We ran SevenNet-l3i5 (machine-learned potential) on HfTa2W5 (space group P-4m2) and found that its V/N is 17.1 Å^3/atom.

When Au2HgS3SiTe (space group Cm) (ε_biax = +1.5% in the (001) plane) is calculated with SCAN+rVV10, the V/N is 24.1 Å^3/atom.

We ran r²SCAN on In6SSe3 (space group Pm) and found that its mass per unit volume is 6.002 g/cc, its mean nearest-neighbor separation is 2.826 Å, its lattice parameter a is 7.006 Å, its b lattice parameter is 4.059 Å, its cell length c is 9.602 Å and its conventional unit cell angle β is 103.9 degrees.

When CoMoRu4 (space group R3) (ε_biax = +1.6% in the (0001) plane) is calculated with HSE06, the V/N is 13.3 Å^3/atom.

We ran r²SCAN on CaPtSiGe2 (space group I4mm) and found that its DOS within ~0.2 eV of EF is 0.310 states/eV per atom, its direction-averaged Drude plasma frequency is 5.078 eV, its intraband plasma frequency ωp (E ∥ ab) is 5.295 eV, its unscreened plasma frequency along c is 4.614 eV, its ρ0λ averaged over transport directions is 15.98 10⁻¹⁶ Ω m² and its basal-plane ρλ is 15.17 10⁻¹⁶ Ω m².

We ran r²SCAN on SrHSI (space group P63mc) (remark: without LO-TO splitting) and found that its highest phonon wavenumber at q = 0 (without LO–TO splitting) is 2693 1/cm.

We ran LDA on Ni2Ta (space group Cmcm) (using the TaPt2 cell parameters) and found that its DOS within ~0.4 eV of EF is 0.553 states/eV per atom.

When S2Se4Sn2Zr (space group P-3m1) is calculated with HLE16, the calculated minimum direct energy gap is 1.151 eV.

We ran PET-OMAD-S (machine-learned potential) on AgBaInZn (space group R3m) and found that its C44 is 11.38 GPa, its Poisson's ratio (Voigt–Reuss–Hill average) is 0.310, its vL (polycrystal) is 3.095 km s⁻¹, its transverse acoustic velocity vT in polycrystalline form is 1.625 km s⁻¹ and its Debye temperature derived from elastic moduli is 179.7 K.

We ran r²SCAN on AlAu2GaS4 (space group I-4) (remark: doubtful) and found that its average high-frequency dielectric constant is 7.619 and its long-wavelength index of refraction (isotropic average) is 2.760.

We ran PET-OMat-S (machine-learned potential) on ZrNiAuAl (space group P-3m1) and found that its C44 is 56.60 GPa, its Poisson's ratio (Voigt–Reuss–Hill average) is 0.325, its vL (polycrystal) is 4.764 km s⁻¹, its transverse acoustic velocity vT in polycrystalline form is 2.425 km s⁻¹ and its Debye temperature derived from elastic moduli is 316.1 K.

We ran PBEsol+DMFT on Ag2Ti (space group P6/mmm) and found that its maximum PM-phase persistent d-shell moment is 0.361 Bohr magnetons, its largest unscreened (instantaneous) d-shell local moment is 1.732 Bohr magnetons and its quasiparticle mass enhancement 1/Z is 1.296.